Calculated properties

- BaPbS2 (R-3m), [11-20] axis strained uniaxially by -2%: GGA-PBEsol cell volume per atom 28.7 A^3/atom
- HfTiTa2Si4 (Pmm2): r²SCAN density of states within about 0.2 eV of the Fermi energy 0.441 states/eV per atom
- Ni2HgGe (Fm-3m): GGA-PBEsol density of states within about 0.2 eV of the Fermi energy 0.548 states/eV per atom, mean carrier speed at the Fermi energy 5.315 10⁵ m/s
- VPd15Ga2Al2 (P4/mmm): GGA-PBE cell volume per atom 14.9 A^3/atom
- Ru3AuAlB7 (Pm), ε_biax = +2% in the (001) plane: PET-MAD-S 1.6 (machine-learned potential) ΔE vs. the undeformed cell 7.004 meV/atom, mean in-plane normal stress in the tension-positive convention 5.136 GPa
- ordered Si0.5Sn0.5 (P-6m2): GGA-PBEsol B0 62 GPa
- HgPBr (Cm), +1.5% biaxial strain in the (001) plane: PBE+D3(BJ) cell volume per atom 29.2 A^3/atom
- TaW2Mo3 (Pm), [100] axis strained uniaxially by +1.5%: GGA-PBEsol computed band gap 0.00 eV
- ordered In0.5Al0.5N (P3m1), [1-100]–[0001] shear strain: +3.6%: HSE06@PBE computed band gap 1.22 eV [experiment: In0.5Al0.5N (alloy, wurtzite, P63mc): optical gap = 2.56 eV (film, sputtered on sapphire, degenerate n-type 10^20-10^21 cm-3, Burstein-Moss shifted)]
- ordered CdSe0.5Te0.5 (P3m1), ε_biax = +2.25% in the (0001) plane: SevenNet-l3i5 (machine-learned potential) (remark: without LO-TO splitting) highest Γ-point phonon frequency 159 cm^-1
- NbAlB4 (Pmmm), ε_biax = +1.2% in the (100) plane: PET-MAD-S 1.6 (machine-learned potential) ΔE vs. the undeformed cell 3.576 meV/atom, mean in-plane normal stress in the tension-positive convention 5.383 GPa
- Na3AgS2 (Ibam), +1% biaxial strain in the (001) plane, other dimensions held: GGA-PBEsol (remark: without LO-TO splitting) highest Γ-point phonon frequency 314 cm^-1
- PbBr2, two-dimensional structure: revPBE average in-plane Young's modulus of the sheet 14.62 N/m
- NaH6SO6F (R3): SevenNet-0 (machine-learned potential) min. optical phonon freq. at Γ (imag. as negative) 141.3 cm^-1
- NiFe (Pm-3m): GGA-PBE density of states within about 0.2 eV of the Fermi energy 1.603 states/eV per atom, mean carrier speed at the Fermi energy 2.640 10⁵ m/s, spin polarisation in the vicinity of the Fermi level -79.19 %, largest local spin magnetic moment μ_spin 2.810 μ_B [experiment: Fe0.5Ni0.5 (alloy, Fm-3m): ordered moment = 2.54 μB (single crystal, for Fe, 300 K, disordered, neutron scattering)]
- TaMoS4 (P-6m2), at 0.5 GPa: rev-vdW-DF2 density of states at the Fermi level 0.420 states/eV per atom
- KLiH2S2 (P-4m2), at 16 GPa: GGA-PBEsol volumetric mass density 2.457 g cm⁻³, average nearest-neighbor distance ⟨dNN⟩ 1.734 Å, shortest K–neighbor distance in the first coordination shell 2.492 Å, longest center-to-vertex distance in the K coordination polyhedron 2.731 Å, relative volume change -34.84 %
- RhNiCu (I4mm), +1% biaxial strain in the (001) plane: GGA-PBE density of states within about 0.2 eV of the Fermi energy 1.252 states/eV per atom, mean carrier speed at the Fermi energy 2.786 10⁵ m/s, spin polarisation in the vicinity of the Fermi level -44.13 %, largest local spin magnetic moment μ_spin 0.699 μ_B, ΔE vs. the undeformed cell 0.899 meV/atom
- LiHNb2O6 (R3): GGA-PBE computed minimum direct band gap 3.260 eV
- Y3Al4N7 (C2/m): r²SCAN volumetric mass density 4.913 g cm⁻³, average nearest-neighbor distance ⟨dNN⟩ 2.058 Å, a 14.83 Å, b lattice parameter 3.083 Å, length of lattice vector c 7.652 Å, conventional-cell β 114.1 deg
- TaVMoSi6 (P2), +1.2% biaxial strain in the (001) plane: AM05 density of states within about 0.2 eV of the Fermi energy 0.432 states/eV per atom
- Nb2W2Mo (Cm), +3% biaxial strain in the (001) plane: GGA-PBEsol cell volume per atom 16.7 A^3/atom
- ordered Mg0.5Hg0.5Se (R3m): GGA-PBE E_form -0.74 eV atom⁻¹
- Ba2HfPbO6 (I4/m): SevenNet-l3i5 (machine-learned potential) B0 134 GPa
- Ge5Si7 (P3m1), [1-100] axis strained uniaxially by +1%: Tersoff (force field) cell volume per atom 21.2 A^3/atom
- InCu3O2 (R-3m), biaxially strained by +3.6% in the (0001) plane, cell otherwise fixed: PW91 min. optical phonon freq. at Γ (imag. as negative) 40.15 cm^-1
- Mg3ScGaO6 (R3m): GGA-PBE (remark: doubtful: it includes the strain energy of another functional's geometry) E_form -2.76 eV atom⁻¹
- AlInO3 (R3c): MACE-MPA-0 (machine-learned potential) (remark: without LO-TO splitting) highest Γ-point phonon frequency 650 cm^-1
- ordered In0.5Ga0.5S (P-6m2): PBEsol+D3 hole effective mass (harmonic mean over directions) 0.332 mₑ
- calcite-type MgCO3: r²SCAN+D3(BJ)-ATM min. optical phonon freq. at Γ (imag. as negative) 221.6 cm^-1, ⟨ε∞⟩ 2.668, long-wavelength refractive index n∞ averaged over polarisation directions 1.633, refractive index difference ne − no -0.177 [experiment: refractive index = 1.634 (calcite type, geometric mean of ordinary (twice) and extraordinary indices), size of the birefringence = 0.202 (magnesite, single crystal, at 589 nm)]
- CaFe2B2O7 (R-3c): PBE+U a 5.000 Å, length of lattice vector c 48.56 Å
- AuPSSe (R3m), at 3 GPa: SevenNet-0 (machine-learned potential) cell volume per atom 21.9 A^3/atom